First-principles data

Crystal	Space group	System	Method	Remark	Result
pre-reactive complex for the oxidative addition reaction Ni(PF$_3$)$_3$ + NH$_3$ → NiH(NH$_2$)(PF$_3$)$_3$ in the gas phase	-	singlet	ωB97X-D3(BJ)	-	distance between the N and H atoms whose bond is broken in the reaction 1.01 angstrom; N–H Mayer BO (bond cleaved in the reaction) 0.98; Ni–N separation for the bond created by the reaction 2.08 angstrom; Ni-N Mayer bond order (bond formed by the reaction) 0.37; Ni–H separation for the bond created by the reaction 2.62 angstrom; Ni-H Mayer bond order (bond formed by the reaction) 0.00
I loss from SiI$_2$OCH(CH$_2$N(CH$_3$)$_2$)(CH$_3$)* to give SiIOCH(CH$_2$N(CH$_3$)$_2$)(CH$_3$)* + I* on the Ni/Si-terminated (111) facet of NiSi	-	-	harmonic transition-state theory on RPBE//rev-vdW-DF2	-	200 °C forward rate constant, log10(k/s⁻¹) 11.2; 300 °C forward rate constant, log10(k/s⁻¹) 11.5; 400 °C forward rate constant, log10(k/s⁻¹) 11.7; 300 °C reverse rate constant per site at unit coverages, log10(k/s⁻¹) 7.9
rock-salt PY	Fm$\bar{3}$m	r2SCAN structure	r²SCAN + Boltzmann transport with a constant mean free path	this method missed its lab check; the bands' parts of the mean Hall coefficient nearly cancel, so unequal scattering could change even its sign	ordinary R$_H$ (295 K, B → 0) -16.6 ×10⁻¹⁰ m³/C
Si	Fd-3m	ordered alloy with Pb on 1 of 16 Si sites, neutral Si15Pb cell of symmetry F-43m, in shear on (111) along [11-2], other stresses relaxed	HSE06 on r²SCAN geometries	not checked against measurements; a rough estimate, from a coarse k-mesh; earlier instabilities weren't tested	τ$_{ideal}$ (est. at r2SCAN γ$_{peak}$) 7.74 GPa
α-quartz SiO2(10-10) with 7.6 vicinal silanols per nm²	-	etch step (*O)3Si(OH) + HCl(g) → (*O)3SiCl + H2O(g) (HCl replacing OH), 1.31 nm² cell	rev-vdW-DF2//r²SCAN+rVV10	r2SCAN+rVV10 missed its lab check on barriers	activation energy from the adsorbed state 1.34 eV; barrier height relative to the separated reactants 0.96 eV; activation energy of the reverse reaction starting from the adsorbed products 0.98 eV
wurtzite AlN with Er on 25% of the cation sites	-	stress-free, one quasi-random Al36Er12N48 cell	r²SCAN+rVV10	-	mean net Bader charge of Al 2.49 e; mean net Bader charge of Er 1.90 e; mean net Bader charge of N -2.34 e
cyclo[CH(SiH$_2$)CHCHCHCH](ad) → C5H5(ad) + SiH$_2$(ad) step on the Si termination of hexagonal MoSi$_2$(10$\bar{1}$1)	-	-	harmonic transition-state theory on r²SCAN+rVV10//rev-vdW-DF2	the same calculation in rev-vdW-DF2 missed its lab check on barriers; no saddle was found on the path	200 °C forward rate constant, log10(k/s⁻¹) 4.7; 300 °C forward rate constant, log10(k/s⁻¹) 6.6; 400 °C forward rate constant, log10(k/s⁻¹) 7.9; 300 °C reverse rate constant per site at unit coverages, log10(k/s⁻¹) 7.6
Ge (Fd-3m) substitutionally doped with 1.4×10²¹ cm⁻³ Te (3.12 at.%)	-	periodic array of neutral dopants, at the undoped r2SCAN lattice, conduction band edge taken at L	r2SCAN meta-GGA	the same calculation in HSE06 missed its lab check	change in the electron optical mass on including SOC (rigid bands of the undoped host filled with as many electrons) 0.0 %
amorphous Ta$_2$O$_5$ with 4.7 OH per 100 Å² of surface	-	reaction O-H* + MoF6 → O-MoF5* + HF, 1.27 nm² cell	rev-vdW-DF2//r²SCAN+rVV10	r2SCAN+rVV10 missed its lab check on barriers; a lower path may exist; a proton moves first, over the path's highest saddle; includes a surface proton's move; one patch of a glass that a learned potential made; other bonds change too; the slab has a lower form	activation barrier from the adsorbed state 0.05 eV
4H-CSi	P6$_3$mc	point defect As$_{\mathrm{Si}}$, 4H polytype, quasi-cubic (k) Si site, charge +1, no free-carrier scattering, 1e20 defects/cm³, averaged over directions	r²SCAN + T-matrix and Boltzmann transport	this method missed its lab check on dopants that give free carriers; the defect's scattering is probably a little low	suppression of the phonon thermal conductivity at 300 K 47 %; defect-induced thermal resistivity at 300 K 2.0 m K/kW
free-standing α-Al$_2$O$_3$ in the corundum structure (R$\bar{3}$c, (11$\bar{2}$0) slab, thickness = 6 cation layers)	-	indexed on a 4.8 × 4.8 × 13.0 Å cell, bare	r²SCAN+rVV10	this method missed its lab check	Δd_1,2/d$_{bulk}$ (cation layers counted from the surface, average of both surfaces) -0.7 %; Δd_2,3/d$_{bulk}$ (cation layers counted from the surface, average of both surfaces) 0.3 %; Δd_3,4/d$_{bulk}$ (cation layers counted from the surface, average of both surfaces) 0.0 %
bare W(110)	-	surface W atom (bonded to 10 W, and to O of the adsorbate; level with the adsorbate-free surface's top heavy atom; one of 2 alike) beside reacted acetic acid (split into C2H4O (on W) and O (on W)), coverage 0.88 per nm²	r²SCAN+rVV10	other products may be lower	shortest W–W bond 2.67 angstrom; longest W–W bond length 3.18 angstrom; W–O bond length to the adsorbate 2.00 angstrom
elementary step Mo((CH$_3$)$_3$CN)(ads) → Mo(ads) + (CH$_3$)$_3$CN(ads) on the Mo(111) surface	-	-	rev-vdW-DF2	this method puts whole depositions too far uphill	reaction energy relative to isolated adsorbed species, without coadsorbate interactions 0.26 eV
gas-phase dissociative electron attachment e⁻ + SiCl3(OMe) → SiCl3⁻ + OCH3	-	-	PBE0-D3(BJ)//ωB97X-D3(BJ)	not checked against measurements	minimum energy thermochemically required for the reaction at 0 K 1.91 eV
amorphous In-Ga oxide (In:Ga = 1:2)	-	O atom (bonded to 2 In and 1 Ga; 2.34 Å from the defect) at interstitial H (charge -1; as a hydroxyl; nearest metals In at 2.4 Å, In at 2.7 Å, In at 2.7 Å, In at 2.8 Å and In at 3.0 Å)	HSE06 on r²SCAN geometries	such values missed their lab check; a learned potential made the glass; it may ionize in a larger cell; metals trap two of the electrons, and in HSE06 such forms are almost never as stable as charge +1; includes a lasting rearrangement of the glass	¹⁷O quadrupole coupling constant (C_Q) 6.55 MHz
freestanding AlN thin film with (10$\bar{1}$0) orientation and 5 cation layers derived from the wurtzite structure (P63mc)	-	bare	HSE06 on r²SCAN+rVV10 geometries	not checked against measurements; the k-mesh can miss a band edge	E$_{ea}$ relative to the bulk conduction-band edge (mean of both sides) 1.21 eV